Relaxed structures from a DFT study of atomic I adsorbed on Ni/Si-terminated NiSi(111) precovered with 1.9 Me-amd per nm²

They can include metastable forms and reference structures, such as a clean host or a free molecule. Learned potentials proposed many of the starting structures, and made any amorphous part.

A slab (C12H27IN6Ni56Si64), relaxed in rev-vdW-DF2 with the first 68 atoms held:
166
Lattice="12.7812 0 0 -2.3901 12.0786 0 0 0 25" pbc="T T F"
Si 12.391 1.375 6
Si 5.402 4.395 6
Si 11.195 7.415 6
Si 4.207 10.434 6
Ni 7.761 0.351 6.214
Ni 0.773 3.371 6.214
Ni 6.566 6.391 6.214
Ni -0.422 9.41 6.214
Si 2.795 2.331 6.349
Si 8.588 5.351 6.349
Si 1.6 8.37 6.349
Si 7.393 11.39 6.349
Si 8.068 2.721 6.425
Si 1.08 5.741 6.425
Si 6.873 8.76 6.425
Si -0.115 11.78 6.425
Ni 10.09 1.681 6.56
Ni 3.102 4.701 6.56
Ni 8.895 7.721 6.56
Ni 1.907 10.74 6.56
Si 5.46 0.657 6.774
Si 11.253 3.677 6.774
Si 4.265 6.697 6.774
Si 10.058 9.716 6.774
Ni 4.741 2.824 7.511
Ni 10.534 5.844 7.511
Ni 3.546 8.863 7.511
Ni 9.339 11.883 7.511
Ni 1.213 1.257 7.78
Ni 7.007 4.277 7.78
Ni 0.018 7.296 7.78
Ni 5.811 10.316 7.78
Si 7.483 0.404 8.517
Si 0.494 3.424 8.517
Si 6.288 6.443 8.517
Si -0.701 9.463 8.517
Ni 8.646 2.4 8.731
Ni 1.658 5.42 8.731
Ni 7.451 8.439 8.731
Ni 0.463 11.459 8.731
Si 10.668 1.36 8.866
Si 3.16 1.75 8.942
Si 3.68 4.379 8.866
Si 8.953 4.77 8.942
Si 9.473 7.399 8.866
Si 1.965 7.789 8.942
Si 2.485 10.419 8.866
Si 7.758 10.809 8.942
Ni 5.182 0.71 9.077
Ni 10.975 3.73 9.077
Ni 3.987 6.749 9.077
Ni 9.78 9.769 9.077
Si 6.345 2.706 9.291
Si -0.643 5.725 9.291
Si 5.15 8.745 9.291
Si -1.838 11.765 9.291
Ni -0.167 1.853 10.028
Ni 5.627 4.873 10.028
Ni -1.362 7.892 10.028
Ni 4.432 10.912 10.028
Ni 9.087 0.286 10.296
Ni 2.099 3.305 10.296
Ni 7.892 6.325 10.296
Ni 0.903 9.345 10.296
Si 8.368 2.453 11.033
Si 1.38 5.472 11.033
Si 7.173 8.492 11.033
Si 0.185 11.512 11.033
Ni 9.552 4.47 11.246
Ni 2.51 7.471 11.25
Ni 3.741 1.448 11.269
Ni 8.309 10.506 11.289
Si 5.773 0.382 11.418
Si 11.033 0.786 11.439
Si 11.567 3.388 11.416
Si 4.514 6.396 11.413
Si 10.339 9.434 11.412
Si 2.84 9.843 11.443
Si 4.04 3.804 11.493
Ni -0.95 5.744 11.549
Si 9.832 6.838 11.451
Ni 4.827 8.76 11.517
Ni 6.077 2.747 11.592
Ni -2.125 11.79 11.586
Si 7.28 4.708 11.683
Si 1.434 1.716 11.763
Si 6.005 10.784 11.783
Si 0.227 7.745 11.875
Ni 7.684 0.933 12.638
Ni 0.716 3.917 12.602
Ni 6.426 6.92 12.6
Ni -0.498 9.944 12.606
Ni 9.948 2.346 12.807
Ni 1.745 11.374 12.805
Ni 8.709 8.355 12.854
Ni 3.023 5.365 12.964
Si 3.385 1.319 13.616
Si 2.246 7.438 13.616
Ni 11.482 0.432 13.655
Ni 4.565 3.377 13.73
Si 9.2 4.36 13.652
Ni 10.234 6.457 13.687
Si 5.451 8.611 13.745
Ni 3.374 9.501 13.676
Si 7.951 10.433 13.675
Ni 6.861 4.46 13.799
Ni 1.037 1.591 13.945
Si -0.537 5.424 13.866
Si 10.668 8.839 13.926
Si 11.87 2.816 13.975
Ni 5.654 10.796 13.992
Si -1.755 11.399 13.964
Si 3.659 11.87 13.971
Si 5.017 5.707 14.087
Si 9.288 0.664 14.246
Si 6.492 2.21 14.191
Si 2.356 3.519 14.212
Si 7.96 6.48 14.187
Ni -0.082 7.735 14.178
Si 1.162 9.697 14.238
N 5.113 6.441 15.819
N 7.448 6.894 15.914
H 1.485 12.002 15.863
N 9.161 1.182 16.014
N 7.034 2.215 16.02
H 3.106 5.887 16.004
N 0.941 9.993 16.015
N -0.036 7.909 16.179
H 10.905 0.049 16.257
H 5.024 2.747 16.294
H 9.499 7.026 16.254
H -1.117 6.132 16.389
C 6.2 6.948 16.432
C 3.833 6.51 16.536
H 3.438 7.543 16.547
C 8.186 1.892 16.615
C 1.347 11.247 16.648
C 8.572 7.358 16.741
C 10.334 0.799 16.82
I 1.732 3.354 16.768
H 8.609 8.46 16.8
C 0.462 8.969 16.774
C 5.968 2.792 16.858
H 11.012 1.653 16.99
C -0.53 6.818 17.013
H 6.15 3.857 17.086
H 2.304 11.152 17.193
H 0.567 11.624 17.328
H 0.296 6.227 17.448
H 3.92 6.126 17.563
H 10.031 0.362 17.783
H 5.841 2.224 17.791
H 8.538 6.928 17.754
H -1.178 7.18 17.831
C 6.009 7.63 17.764
H 5.051 8.161 17.786
C 8.425 2.351 18.033
H 6.801 8.36 17.952
H 9.483 2.585 18.189
H 7.84 3.248 18.259
C 0.536 9.073 18.277
H 6.008 6.904 18.595
H 1.303 9.787 18.596
H 0.764 8.096 18.719
H -0.429 9.408 18.693
H 8.144 1.573 18.762

A slab (C12H27IN6Ni56Si64), relaxed in rev-vdW-DF2 with the first 68 atoms held:
166
Lattice="12.7812 0 0 -2.3901 12.0786 0 0 0 25" pbc="T T F"
Si 12.391 1.375 6
Si 5.402 4.395 6
Si 11.195 7.415 6
Si 4.207 10.434 6
Ni 7.761 0.351 6.214
Ni 0.773 3.371 6.214
Ni 6.566 6.391 6.214
Ni -0.422 9.41 6.214
Si 2.795 2.331 6.349
Si 8.588 5.351 6.349
Si 1.6 8.37 6.349
Si 7.393 11.39 6.349
Si 8.068 2.721 6.425
Si 1.08 5.741 6.425
Si 6.873 8.76 6.425
Si -0.115 11.78 6.425
Ni 10.09 1.681 6.56
Ni 3.102 4.701 6.56
Ni 8.895 7.721 6.56
Ni 1.907 10.74 6.56
Si 5.46 0.657 6.774
Si 11.253 3.677 6.774
Si 4.265 6.697 6.774
Si 10.058 9.716 6.774
Ni 4.741 2.824 7.511
Ni 10.534 5.844 7.511
Ni 3.546 8.863 7.511
Ni 9.339 11.883 7.511
Ni 1.213 1.257 7.78
Ni 7.007 4.277 7.78
Ni 0.018 7.296 7.78
Ni 5.811 10.316 7.78
Si 7.483 0.404 8.517
Si 0.494 3.424 8.517
Si 6.288 6.443 8.517
Si -0.701 9.463 8.517
Ni 8.646 2.4 8.731
Ni 1.658 5.42 8.731
Ni 7.451 8.439 8.731
Ni 0.463 11.459 8.731
Si 10.668 1.36 8.866
Si 3.16 1.75 8.942
Si 3.68 4.379 8.866
Si 8.953 4.77 8.942
Si 9.473 7.399 8.866
Si 1.965 7.789 8.942
Si 2.485 10.419 8.866
Si 7.758 10.809 8.942
Ni 5.182 0.71 9.077
Ni 10.975 3.73 9.077
Ni 3.987 6.749 9.077
Ni 9.78 9.769 9.077
Si 6.345 2.706 9.291
Si -0.643 5.725 9.291
Si 5.15 8.745 9.291
Si -1.838 11.765 9.291
Ni -0.167 1.853 10.028
Ni 5.627 4.873 10.028
Ni -1.362 7.892 10.028
Ni 4.432 10.912 10.028
Ni 9.087 0.286 10.296
Ni 2.099 3.305 10.296
Ni 7.892 6.325 10.296
Ni 0.903 9.345 10.296
Si 8.368 2.453 11.033
Si 1.38 5.472 11.033
Si 7.173 8.492 11.033
Si 0.185 11.512 11.033
Ni 3.746 1.439 11.251
Ni 9.525 4.457 11.263
Ni 2.523 7.489 11.279
Ni 8.354 10.508 11.278
Si 5.738 0.373 11.409
Si 11.511 3.372 11.417
Si 4.548 6.396 11.432
Si 9.871 6.788 11.447
Si 10.355 9.417 11.416
Si 2.838 9.857 11.437
Si 11.041 0.762 11.458
Si 4.056 3.781 11.507
Ni 6.08 2.723 11.615
Ni -0.897 5.718 11.583
Ni 4.855 8.765 11.582
Ni -2.112 11.772 11.561
Si 1.478 1.698 11.718
Si 7.239 4.742 11.747
Si 0.22 7.78 11.747
Si 6.073 10.743 11.725
Ni 7.664 0.829 12.568
Ni 0.655 3.872 12.571
Ni 6.484 6.92 12.577
Ni -0.568 10.003 12.687
Ni 2.927 5.357 12.83
Ni 8.728 8.298 12.776
Ni 9.923 2.271 12.851
Ni 1.769 11.409 12.86
Si 9.163 4.324 13.647
Ni 11.539 0.332 13.703
Si 3.397 1.385 13.652
Ni 10.414 6.348 13.66
Si 2.121 7.393 13.65
Ni 3.271 9.457 13.658
Si 8.034 10.352 13.679
Ni 1.07 1.602 13.848
Ni 4.584 3.427 13.753
Ni 6.841 4.727 13.915
Ni -0.186 7.733 13.914
Ni 5.673 10.508 13.868
Si 6.923 2.515 13.995
Si 11.858 2.656 14.019
Si -0.148 5.507 13.993
Si 4.865 5.816 14.035
Si 5.166 8.289 13.977
Si 10.584 8.721 13.951
Si 3.731 11.734 14.016
Si -1.53 11.468 14.14
Si 9.28 0.496 14.199
Si 2.305 3.611 14.202
Si 8.181 6.58 14.206
Si 1.077 9.679 14.213
N 6.166 0.494 15.573
N 11.931 3.472 15.586
N 8.565 0.907 15.747
C 7.232 1.534 15.696
N 1.545 3.98 15.739
C 0.185 4.543 15.698
N 0.751 9.849 16.016
N -1.274 11.069 15.989
H 12.306 0.327 16.219
H 1.925 11.844 16.194
H 10.168 2.583 16.271
H 2.733 9.233 16.287
C 5.053 0.515 16.502
H 4.532 1.491 16.503
C 10.811 3.442 16.516
H 10.18 4.353 16.453
C -0.368 10.31 16.615
I 7.884 7.13 16.695
H 2.935 2.877 16.849
H 6.085 3.036 16.786
H -1.016 6.011 16.769
H 7.376 11.62 16.797
C 10.415 11.623 16.808
C 7.03 2.481 16.877
H 7.84 3.224 16.873
C -0.057 5.483 16.876
H 0.748 6.232 16.881
C 1.798 9.25 16.866
C 8.87 0.157 16.963
C 1.982 3.403 17.003
H 1.559 8.213 17.148
H 9.663 10.854 17.052
H 5.653 11.552 17.231
H 1.244 2.673 17.39
H 5.375 0.292 17.535
H 11.154 3.333 17.559
H -1.98 12.074 17.734
H 9.068 0.827 17.819
H 7.039 1.958 17.847
H 2.148 4.174 17.775
H -0.052 4.961 17.847
H 1.964 9.852 17.77
C -0.614 9.926 18.052
H -1.685 9.769 18.224
H -0.092 9 18.308
H -0.275 10.713 18.747

A slab (C12H27IN6Ni56Si64), relaxed in rev-vdW-DF2 with the first 68 atoms held:
166
Lattice="12.7812 0 0 -2.3901 12.0786 0 0 0 25" pbc="T T F"
Si 12.391 1.375 6
Si 5.402 4.395 6
Si 11.195 7.415 6
Si 4.207 10.434 6
Ni 7.761 0.351 6.214
Ni 0.773 3.371 6.214
Ni 6.566 6.391 6.214
Ni -0.422 9.41 6.214
Si 2.795 2.331 6.349
Si 8.588 5.351 6.349
Si 1.6 8.37 6.349
Si 7.393 11.39 6.349
Si 8.068 2.721 6.425
Si 1.08 5.741 6.425
Si 6.873 8.76 6.425
Si -0.115 11.78 6.425
Ni 10.09 1.681 6.56
Ni 3.102 4.701 6.56
Ni 8.895 7.721 6.56
Ni 1.907 10.74 6.56
Si 5.46 0.657 6.774
Si 11.253 3.677 6.774
Si 4.265 6.697 6.774
Si 10.058 9.716 6.774
Ni 4.741 2.824 7.511
Ni 10.534 5.844 7.511
Ni 3.546 8.863 7.511
Ni 9.339 11.883 7.511
Ni 1.213 1.257 7.78
Ni 7.007 4.277 7.78
Ni 0.018 7.296 7.78
Ni 5.811 10.316 7.78
Si 7.483 0.404 8.517
Si 0.494 3.424 8.517
Si 6.288 6.443 8.517
Si -0.701 9.463 8.517
Ni 8.646 2.4 8.731
Ni 1.658 5.42 8.731
Ni 7.451 8.439 8.731
Ni 0.463 11.459 8.731
Si 10.668 1.36 8.866
Si 3.16 1.75 8.942
Si 3.68 4.379 8.866
Si 8.953 4.77 8.942
Si 9.473 7.399 8.866
Si 1.965 7.789 8.942
Si 2.485 10.419 8.866
Si 7.758 10.809 8.942
Ni 5.182 0.71 9.077
Ni 10.975 3.73 9.077
Ni 3.987 6.749 9.077
Ni 9.78 9.769 9.077
Si 6.345 2.706 9.291
Si -0.643 5.725 9.291
Si 5.15 8.745 9.291
Si -1.838 11.765 9.291
Ni -0.167 1.853 10.028
Ni 5.627 4.873 10.028
Ni -1.362 7.892 10.028
Ni 4.432 10.912 10.028
Ni 9.087 0.286 10.296
Ni 2.099 3.305 10.296
Ni 7.892 6.325 10.296
Ni 0.903 9.345 10.296
Si 8.368 2.453 11.033
Si 1.38 5.472 11.033
Si 7.173 8.492 11.033
Si 0.185 11.512 11.033
Ni 3.716 1.442 11.266
Ni 9.507 4.463 11.255
Ni 2.536 7.485 11.255
Ni 8.309 10.502 11.261
Si 5.754 0.373 11.402
Si 11.02 0.802 11.425
Si 11.559 3.421 11.386
Si 4.038 3.809 11.427
Si 4.571 6.417 11.393
Si 10.351 9.431 11.414
Si 2.844 9.854 11.436
Ni 6.045 2.721 11.549
Si 9.829 6.833 11.463
Ni 4.849 8.766 11.548
Ni -2.149 11.787 11.543
Ni -0.93 5.772 11.592
Si 0.246 7.759 11.766
Si 1.422 1.712 11.866
Si 7.211 4.737 11.871
Si 6.012 10.779 11.874
Ni 7.691 0.907 12.606
Ni 0.716 3.926 12.596
Ni 6.509 6.953 12.593
Ni -0.481 9.957 12.566
Ni 9.939 2.374 12.812
Ni 2.952 5.372 12.812
Ni 8.752 8.416 12.837
Ni 1.749 11.403 12.823
Ni 11.531 0.481 13.628
Ni 4.542 3.488 13.634
Si 9.229 4.445 13.627
Si 2.197 7.416 13.629
Ni 3.327 9.51 13.641
Si 8.041 10.485 13.628
Si 3.449 1.399 13.652
Ni 10.331 6.527 13.69
Si 6.507 2.43 13.884
Si 11.897 2.846 13.902
Si 4.894 5.87 13.906
Si 5.305 8.471 13.872
Si -1.684 11.46 13.873
Si 3.675 11.895 13.942
Si -0.53 5.39 13.974
Ni -0.14 7.664 13.952
Si 10.711 8.899 13.996
Si 9.348 0.675 14.241
Ni 1.126 1.712 14.164
Si 2.356 3.671 14.244
Ni 6.908 4.752 14.172
Si 1.127 9.621 14.221
Ni 5.721 10.796 14.179
Si 8.14 6.712 14.251
H 2.896 5.912 15.856
H 8.643 8.952 15.901
N 9.084 1.016 16.004
H 10.342 2.686 15.961
N 2.095 3.99 16.012
N 7.891 7.008 16.026
N 0.973 1.977 16.143
N 6.764 5 16.16
N 5.648 11.044 16.167
H 12.336 0.451 16.282
H 5.255 3.562 16.269
H 5.052 9.063 16.469
C 9.607 2.225 16.636
C 2.49 5.253 16.634
C 8.413 0.086 16.741
C 8.422 8.206 16.676
I 0.775 10.086 16.733
C 1.47 3.029 16.752
H 8.817 2.976 16.811
C 7.285 6.042 16.769
C 0.287 0.957 16.929
C 6.016 4.01 16.925
C 4.974 10.035 16.977
H 1.628 5.768 17.087
H 3.896 10.252 17.088
H 9.359 8.004 17.224
H 0.996 0.19 17.287
H 6.666 3.184 17.27
H 3.277 5.115 17.395
H 7.682 8.65 17.359
H 10.121 2 17.583
H -0.255 1.38 17.79
H 5.503 4.442 17.798
H 5.426 9.936 17.979
C 8.106 0.374 18.19
C 1.374 3.199 18.247
C 7.251 6.213 18.267
H 8.115 1.449 18.397
H 0.37 3.554 18.534
H 4.725 12.06 18.452
H 2.102 3.925 18.622
H 8.168 6.697 18.623
H 6.403 6.85 18.57
H 1.547 2.242 18.753
H 7.151 5.25 18.777
H 6.453 11.975 18.855

A slab (C12H27IN6Ni56Si64), relaxed in rev-vdW-DF2 with the first 68 atoms held:
166
Lattice="12.7812 0 0 -2.3901 12.0786 0 0 0 25" pbc="T T F"
Si 12.391 1.375 6
Si 5.402 4.395 6
Si 11.195 7.415 6
Si 4.207 10.434 6
Ni 7.761 0.351 6.214
Ni 0.773 3.371 6.214
Ni 6.566 6.391 6.214
Ni -0.422 9.41 6.214
Si 2.795 2.331 6.349
Si 8.588 5.351 6.349
Si 1.6 8.37 6.349
Si 7.393 11.39 6.349
Si 8.068 2.721 6.425
Si 1.08 5.741 6.425
Si 6.873 8.76 6.425
Si -0.115 11.78 6.425
Ni 10.09 1.681 6.56
Ni 3.102 4.701 6.56
Ni 8.895 7.721 6.56
Ni 1.907 10.74 6.56
Si 5.46 0.657 6.774
Si 11.253 3.677 6.774
Si 4.265 6.697 6.774
Si 10.058 9.716 6.774
Ni 4.741 2.824 7.511
Ni 10.534 5.844 7.511
Ni 3.546 8.863 7.511
Ni 9.339 11.883 7.511
Ni 1.213 1.257 7.78
Ni 7.007 4.277 7.78
Ni 0.018 7.296 7.78
Ni 5.811 10.316 7.78
Si 7.483 0.404 8.517
Si 0.494 3.424 8.517
Si 6.288 6.443 8.517
Si -0.701 9.463 8.517
Ni 8.646 2.4 8.731
Ni 1.658 5.42 8.731
Ni 7.451 8.439 8.731
Ni 0.463 11.459 8.731
Si 10.668 1.36 8.866
Si 3.16 1.75 8.942
Si 3.68 4.379 8.866
Si 8.953 4.77 8.942
Si 9.473 7.399 8.866
Si 1.965 7.789 8.942
Si 2.485 10.419 8.866
Si 7.758 10.809 8.942
Ni 5.182 0.71 9.077
Ni 10.975 3.73 9.077
Ni 3.987 6.749 9.077
Ni 9.78 9.769 9.077
Si 6.345 2.706 9.291
Si -0.643 5.725 9.291
Si 5.15 8.745 9.291
Si -1.838 11.765 9.291
Ni -0.167 1.853 10.028
Ni 5.627 4.873 10.028
Ni -1.362 7.892 10.028
Ni 4.432 10.912 10.028
Ni 9.087 0.286 10.296
Ni 2.099 3.305 10.296
Ni 7.892 6.325 10.296
Ni 0.903 9.345 10.296
Si 8.368 2.453 11.033
Si 1.38 5.472 11.033
Si 7.173 8.492 11.033
Si 0.185 11.512 11.033
Ni 9.538 4.46 11.246
Ni 8.342 10.501 11.249
Ni 3.742 1.446 11.259
Ni 2.534 7.476 11.258
Si 5.719 0.353 11.413
Si 11.026 0.786 11.443
Si 11.528 3.387 11.408
Si 4.523 6.391 11.417
Si 10.355 9.421 11.409
Si 4.052 3.777 11.467
Si 9.853 6.796 11.489
Si 2.858 9.82 11.463
Ni 6.072 2.711 11.58
Ni -0.909 5.735 11.598
Ni 4.882 8.743 11.576
Ni -2.131 11.784 11.582
Si 1.473 1.693 11.738
Si 7.271 4.724 11.722
Si 6.063 10.765 11.71
Si 0.243 7.765 11.77
Ni 7.62 0.875 12.572
Ni 0.662 3.866 12.575
Ni 6.441 6.904 12.569
Ni -0.499 9.946 12.582
Ni 9.933 2.337 12.828
Ni 2.941 5.298 12.843
Ni 8.732 8.368 12.805
Ni 1.777 11.367 12.862
Si 9.191 4.395 13.644
Si 2.203 7.346 13.634
Si 7.946 10.408 13.633
Ni 11.433 0.392 13.678
Si 3.381 1.32 13.67
Ni 4.558 3.359 13.702
Ni 10.375 6.438 13.737
Ni 3.427 9.388 13.683
Ni 5.655 10.703 13.843
Ni 1.044 1.474 13.868
Ni 6.87 4.687 13.853
Si 6.773 2.488 14.007
Si 11.885 2.667 14.001
Si -0.13 5.527 14.009
Si 4.857 5.673 14.049
Ni -0.136 7.752 13.954
Si 5.611 8.502 14.005
Si 10.646 8.838 13.978
Si -1.817 11.335 13.982
Si 3.671 11.726 14.068
Si 9.227 0.628 14.2
Si 2.285 3.538 14.209
Si 8.105 6.655 14.195
Si 1.214 9.598 14.161
N 6.132 0.47 15.633
N 11.943 3.475 15.562
N 4.94 6.502 15.609
C 7.153 1.553 15.717
C 0.201 4.533 15.703
N 7.345 6.997 15.733
C 5.987 7.565 15.709
N 8.512 0.989 15.757
N 1.558 3.955 15.75
H 10.201 2.549 16.241
H 3.164 5.644 16.297
H 4.332 1.308 16.418
H 2.052 11.614 16.427
C 10.874 3.364 16.538
C 3.822 6.491 16.542
H 3.207 7.412 16.479
C 5.024 0.454 16.568
H 10.262 4.286 16.591
I 0.402 9.361 16.611
H 5.947 3.016 16.791
H 7.7 3.302 16.831
H -0.996 5.992 16.787
H 8.811 5.999 16.841
H 4.804 9.046 16.776
H 7.463 11.864 16.832
C 6.926 2.522 16.877
H 2.901 2.79 16.86
C -0.044 5.451 16.896
H 0.756 6.203 16.937
C 5.764 8.521 16.877
H 6.565 9.275 16.866
C 8.908 0.324 16.995
C 1.923 3.275 16.99
C 7.863 6.532 17.013
H 1.189 2.493 17.26
H 5.753 11.673 17.319
H 11.262 3.148 17.548
H 7.159 5.835 17.504
H 5.375 0.468 17.612
H 4.166 6.375 17.583
H 8.073 7.367 17.704
H 9.071 1.047 17.814
H 2.013 3.983 17.831
H 6.986 2.031 17.862
H -0.062 4.907 17.854
H 5.781 8.011 17.854

A slab (C12H27N6Ni56Si64), relaxed in rev-vdW-DF2 with the first 68 atoms held:
165
Lattice="12.7812 0 0 -2.3901 12.0786 0 0 0 25" pbc="T T F"
Si 12.391 1.375 6
Si 5.402 4.395 6
Si 11.195 7.415 6
Si 4.207 10.434 6
Ni 7.761 0.351 6.214
Ni 0.773 3.371 6.214
Ni 6.566 6.391 6.214
Ni -0.422 9.41 6.214
Si 2.795 2.331 6.349
Si 8.588 5.351 6.349
Si 1.6 8.37 6.349
Si 7.393 11.39 6.349
Si 8.068 2.721 6.425
Si 1.08 5.741 6.425
Si 6.873 8.76 6.425
Si -0.115 11.78 6.425
Ni 10.09 1.681 6.56
Ni 3.102 4.701 6.56
Ni 8.895 7.721 6.56
Ni 1.907 10.74 6.56
Si 5.46 0.657 6.774
Si 11.253 3.677 6.774
Si 4.265 6.697 6.774
Si 10.058 9.716 6.774
Ni 4.741 2.824 7.511
Ni 10.534 5.844 7.511
Ni 3.546 8.863 7.511
Ni 9.339 11.883 7.511
Ni 1.213 1.257 7.78
Ni 7.007 4.277 7.78
Ni 0.018 7.296 7.78
Ni 5.811 10.316 7.78
Si 7.483 0.404 8.517
Si 0.494 3.424 8.517
Si 6.288 6.443 8.517
Si -0.701 9.463 8.517
Ni 8.646 2.4 8.731
Ni 1.658 5.42 8.731
Ni 7.451 8.439 8.731
Ni 0.463 11.459 8.731
Si 10.668 1.36 8.866
Si 3.16 1.75 8.942
Si 3.68 4.379 8.866
Si 8.953 4.77 8.942
Si 9.473 7.399 8.866
Si 1.965 7.789 8.942
Si 2.485 10.419 8.866
Si 7.758 10.809 8.942
Ni 5.182 0.71 9.077
Ni 10.975 3.73 9.077
Ni 3.987 6.749 9.077
Ni 9.78 9.769 9.077
Si 6.345 2.706 9.291
Si -0.643 5.725 9.291
Si 5.15 8.745 9.291
Si -1.838 11.765 9.291
Ni -0.167 1.853 10.028
Ni 5.627 4.873 10.028
Ni -1.362 7.892 10.028
Ni 4.432 10.912 10.028
Ni 9.087 0.286 10.296
Ni 2.099 3.305 10.296
Ni 7.892 6.325 10.296
Ni 0.903 9.345 10.296
Si 8.368 2.453 11.033
Si 1.38 5.472 11.033
Si 7.173 8.492 11.033
Si 0.185 11.512 11.033
Ni 3.748 1.439 11.249
Ni 9.525 4.438 11.225
Ni 2.519 7.488 11.274
Ni 8.354 10.508 11.282
Si 5.74 0.376 11.411
Si 11.516 3.372 11.41
Si 4.537 6.396 11.418
Si 10.351 9.41 11.421
Si 2.836 9.858 11.436
Si 11.044 0.762 11.456
Si 4.057 3.779 11.508
Si 9.858 6.778 11.474
Ni 6.084 2.726 11.616
Ni -0.902 5.721 11.581
Ni 4.851 8.768 11.578
Ni -2.112 11.77 11.561
Si 1.48 1.696 11.714
Si 0.217 7.778 11.749
Si 6.072 10.746 11.726
Si 7.241 4.753 11.765
Ni 6.479 6.914 12.535
Ni 7.664 0.836 12.572
Ni 0.655 3.874 12.571
Ni -0.565 10.002 12.685
Ni 9.927 2.272 12.846
Ni 2.93 5.355 12.831
Ni 8.721 8.291 12.805
Ni 1.772 11.407 12.863
Si 9.191 4.325 13.62
Si 2.122 7.394 13.647
Ni 11.54 0.335 13.701
Si 3.4 1.384 13.65
Ni 10.418 6.362 13.694
Ni 3.273 9.456 13.657
Si 8.036 10.36 13.679
Ni 1.07 1.596 13.84
Ni 4.588 3.429 13.754
Ni 6.854 4.735 13.942
Ni -0.184 7.733 13.916
Ni 5.676 10.498 13.868
Si 6.923 2.523 14.007
Si 11.862 2.661 14.011
Si -0.15 5.506 13.998
Si 4.876 5.814 14.03
Si 5.161 8.277 13.959
Si 10.592 8.746 13.963
Si 3.739 11.733 14.015
Si -1.539 11.458 14.143
Si 9.28 0.497 14.197
Si 2.305 3.603 14.196
Si 8.172 6.54 14.221
Si 1.079 9.675 14.212
N 6.177 0.487 15.577
N 11.942 3.463 15.587
N 8.574 0.914 15.749
C 7.237 1.531 15.701
N 1.554 3.978 15.736
C 0.194 4.537 15.7
N 0.763 9.852 16.019
N -1.23 11.126 15.999
H 12.4 0.445 16.215
H 1.941 11.827 16.196
H 10.184 2.565 16.273
H 2.713 9.128 16.257
H 10.184 4.334 16.446
C 5.06 0.508 16.5
H 4.529 1.478 16.491
C 10.823 3.429 16.516
C -0.322 10.373 16.63
H 2.957 2.888 16.839
H 6.084 3.021 16.801
H -1.006 5.997 16.779
H 7.408 11.647 16.796
C -2.269 11.761 16.828
C 7.032 2.47 16.888
H 7.84 3.216 16.885
C -0.045 5.473 16.882
H 0.755 6.227 16.883
C 1.8 9.227 16.863
C 8.888 0.164 16.962
C 2.007 3.418 17
H 9.748 11.033 17.149
H 1.507 8.221 17.201
H 5.683 11.542 17.225
H 1.274 2.694 17.408
H 5.379 0.297 17.537
H 11.164 3.326 17.56
H 0.558 0.175 17.709
H 2.033 9.856 17.733
H 9.071 0.833 17.822
H 2.186 4.198 17.761
H 7.045 1.943 17.856
H -0.033 4.95 17.852
C -0.517 10.074 18.096
H -1.583 10.025 18.344
H -0.061 9.116 18.365
H -0.062 10.854 18.728
